Computed values

interstitial C at the asymmetric 52.2° grain boundary (3 -4 0)/(2 -11 10) (Σ75) in fcc Cu, site ranked 1 of 70 from the most stable by a learned potential, 1.04 solute atoms per nm²
functional: DFT (PBEsol)
remark: not checked against measurements
solute segregation energy with respect to the most stable solute site in bulk Cu (negative for attraction): -1.06 eV